First-principles data

Crystal & Symmetry & Method & Lowest zone-center optical phonon frequency (negative if imaginary) [cm⁻¹] \\
\hline
ordered In₀.₅Ga₀.₅Sb & No. 156 & DFT-PBEsol & 30.03 \\
In2AlPAs2 & Cm & DFT-PBE & 58.71 \\